Calculated properties

Calculations on a Ni4Co2Zr(101) slab in I4/mmm (thickness t = 11.0 Å) with HISS (remark: doubtful) yield a work function Φ of 4.18 eV.

Calculations on a MnNaRb2H6(11-20) slab in P-3m1 (thickness t = 8.9 Å) with r²SCAN (remark: doubtful: two programs disagree under PBEsol) yield a largest on-site spin moment of 1.726 μ_B.

Calculations on a Co-for-Fe substitution (site 2 of 2) in Al4Fe8U in I4/mmm (12.5% Co substitution) with BEEF-vdW (remark: doubtful) yield a N(E) within ~0.4 eV of EF of 0.995 states/eV per atom, a spin polarization around the Fermi energy of -24.47 % and a largest on-site spin moment of 2.084 μ_B.

Calculations on a neutral Pd-on-V antisite in MgV2Pd9 in P4/mmm (48-atom cell) with r²SCAN (remark: doubtful) yield an average outward displacement of the defect's nearest neighbors of 0.043 Å and a maximum host-atom displacement of 0.052 Å.

Calculations on an AlZnFe2(100) slab in I-4m2 (thickness t = 3.6 Å) with PBEsol yield a calculated band-gap energy of 0.00 eV.

With r²SCAN+rVV10, we obtain for a ZnCrZr2(110) slab in P4/mmm (thickness t = 11.5 Å) (remark: doubtful: the reference from which the result counts may be unsound) a surface energy of 1.54 J/m^2.

Calculations on the (100) surface of Ir2Ni in Immm (12.1 Å film) with optB88-vdW yield a N(E) within ~0.2 eV of EF of 1.383 states/eV per atom.

Calculations on CoV3Mo2 in R-3m with r²SCAN+rVV10 (remark: doubtful: the reference from which the result counts may be unsound) yield a ΔHf of 0.04 eV/atom.

With r²SCAN-L, we obtain for a neutral missing C atom (site 4 of 5) in Si6C5Ge in Pm (24-atom supercell) a N(E) within ~0.4 eV of EF of 0.112 states/eV per atom.

With HSEsol, we obtain for a neutral As vacancy in CaCuAs in P-6m2 (24-atom cell) a N(E) within ~0.4 eV of EF of 0.214 states/eV per atom.

With SevenNet-0 (machine-learned potential), we obtain for Cd2Zn3Hg3S2Te6 in C2 a G_VRH of 11.17 GPa, an aggregate Young's modulus Y (VRH) of 30.51 GPa, a Γ-point frequency of the computational cell's topmost phonon branch of 238.6 cm⁻¹, a CdHg3STe3–CdZn3STe3 mixing energy (Pmm2 endmembers as reference) of 2.248 meV atom⁻¹, a νH of 0.366 and a polycrystalline P-wave velocity of 2.928 km s⁻¹.

With PBEsol, we obtain for Al2Ga5N7 in Imm2 a bulk modulus B0 of 192 GPa.